First-principles data

Within DFT (r2SCAN), a Si dangling bond (backed by two Si and one Ge, a centre of the Pb family) near the interface of SiO2 on Si0.75Ge0.25(001) strained to Si (0.9 Å into the Si0.75Ge0.25 from interface 1, total charge 0, reaction: Si• + HF → Si-F + H) (remark: one path at one site in one model; the released atom ends up bonded, not free; only H's modes are counted, with one too many at the saddle; not checked against measurements) is found to have a zero-point correction to the forward barrier (with hydrogen) of -0.181 eV, a zero-point correction to the forward barrier (with deuterium) of -0.128 eV, a zero-point correction to the reverse barrier (with hydrogen) of -0.114 eV, a zero-point correction to the reverse barrier (with deuterium) of -0.081 eV, a zero-point correction to the reaction energy (with hydrogen) of -0.066 eV and a zero-point correction to the reaction energy (with deuterium) of -0.047 eV.
an O vacancy near the interface of amorphous Al₂O₃ on the (001) surface of bixbyite In₂O₃ (4.7 Å into the bixbyite In2O3 from interface 1, total charge +1, reaction: H in the O vacancy → the vacancy + H on a nearby anion) was studied in DFT (r2SCAN) (remark: one path at one site in one model; only H's modes are counted; not checked against measurements), where its zero-point correction to the forward barrier (with hydrogen) equals -0.043 eV, its zero-point correction to the forward barrier (with deuterium) equals -0.031 eV, its zero-point correction to the reverse barrier (with hydrogen) equals -0.191 eV, its zero-point correction to the reverse barrier (with deuterium) equals -0.135 eV, its zero-point correction to the reaction energy (with hydrogen) equals 0.147 eV and its zero-point correction to the reaction energy (with deuterium) equals 0.104 eV.
an unsaturated bond on a Ga atom bonded to three N atoms, close to the interface of Si₃N₄ on GaN(11̄00) (0.7 Å into the GaN from interface 1, total charge 0, reaction: Ga• + H2 → Ga-H + H) was studied in DFT (r2SCAN) (remark: one path at one site in one model; the end was held apart, and is no minimum; a doubtful saddle; no saddle lies above both ends; only H's modes are counted; not checked against measurements), where its zero-point correction to the forward barrier (with hydrogen) equals -0.168 eV, its zero-point correction to the forward barrier (with deuterium) equals -0.119 eV, its zero-point correction to the reverse barrier (with hydrogen) equals 0.000 eV, its zero-point correction to the reverse barrier (with deuterium) equals 0.000 eV, its zero-point correction to the reaction energy (with hydrogen) equals -0.168 eV and its zero-point correction to the reaction energy (with deuterium) equals -0.119 eV.
Within DFT (r2SCAN), a regular O atom near the interface of amorphous HfO2 on amorphous In2O3 (0.6 Å into the amorphous In2O3 from interface 1, total charge +1, reaction: O-H → H on another O, sought towards the channel's middle) (remark: one path at one site in one model; only H's modes are counted, with one too many at the saddle; not checked against measurements) is found to have a zero-point correction to the forward barrier (with hydrogen) of -0.086 eV, a zero-point correction to the forward barrier (with deuterium) of -0.061 eV, a zero-point correction to the reverse barrier (with hydrogen) of -0.096 eV, a zero-point correction to the reverse barrier (with deuterium) of -0.068 eV, a zero-point correction to the reaction energy (with hydrogen) of 0.010 eV and a zero-point correction to the reaction energy (with deuterium) of 0.007 eV.
A Si dangling bond (backed by three Si, a model of the Pb1 centre) near the interface of SiO₂ on (001)-oriented Si (structure model 2) (1.1 Å into the Si from interface 2, total charge +1, reaction: Si-H + H on an anion → bare Si + H2) was studied in DFT (r2SCAN) (remark: one path at one site in one model; the H2 is bound to the site; only H's modes are counted; the same calculation in HSE06 missed its lab check), where its zero-point correction to the forward barrier (with hydrogen) equals -0.120 eV, its zero-point correction to the forward barrier (with deuterium) equals -0.085 eV, its zero-point correction to the reverse barrier (with hydrogen) equals -0.032 eV, its zero-point correction to the reverse barrier (with deuterium) equals -0.023 eV, its zero-point correction to the reaction energy (with hydrogen) equals -0.088 eV and its zero-point correction to the reaction energy (with deuterium) equals -0.062 eV.
Within DFT (r2SCAN), an O vacancy near the interface of SiO₂ on both polar faces of 4H-SiC (0.9 Å into the amorphous SiO2 from interface 1, the Si face, (0001), of 4H-SiC against SiO2, total charge 0, reaction: Si-Si + H2 → Si-H + H-Si) (remark: one path at one site in one model; may include a change elsewhere in the stack; only H's modes are counted; not checked against measurements) is found to have a zero-point correction to the forward barrier (with hydrogen) of -0.027 eV, a zero-point correction to the forward barrier (with deuterium) of -0.019 eV, a zero-point correction to the reverse barrier (with hydrogen) of -0.099 eV, a zero-point correction to the reverse barrier (with deuterium) of -0.070 eV, a zero-point correction to the reaction energy (with hydrogen) of 0.072 eV and a zero-point correction to the reaction energy (with deuterium) of 0.051 eV.
Within DFT (r2SCAN), Si dangling bond with two N and one O back bonds near the Si(001)/Si₄O₅N₂ interface (1.9 Å into the amorphous Si4O5N2 from interface 1, total charge 0, reaction: Si• + H2O → Si-OH + H) (remark: one path at one site in one model; an end point may not be fully relaxed; more than one step, with one saddle converged; the path dips below its start; only H's modes are counted; not checked against measurements) is found to have a zero-point correction to the forward barrier (with hydrogen) of -0.255 eV, a zero-point correction to the forward barrier (with deuterium) of -0.180 eV, a zero-point correction to the reverse barrier (with hydrogen) of 0.034 eV, a zero-point correction to the reverse barrier (with deuterium) of 0.024 eV, a zero-point correction to the reaction energy (with hydrogen) of -0.289 eV and a zero-point correction to the reaction energy (with deuterium) of -0.204 eV.
intact Si–O bond near the amorphous La₂O₃/amorphous SiO₂ interface (2.7 Å into the amorphous SiO2 from interface 1, total charge 0, reaction: Si-O + H2O → Si-OH + H-O) was studied in DFT (r2SCAN) (remark: one path at one site in one model; more than one step, with one saddle converged; only H's modes are counted, with one too many at the saddle; not checked against measurements), where its zero-point correction to the forward barrier (with hydrogen) equals 0.002 eV, its zero-point correction to the forward barrier (with deuterium) equals 0.001 eV, its zero-point correction to the reverse barrier (with hydrogen) equals 0.023 eV, its zero-point correction to the reverse barrier (with deuterium) equals 0.016 eV, its zero-point correction to the reaction energy (with hydrogen) equals -0.021 eV and its zero-point correction to the reaction energy (with deuterium) equals -0.015 eV.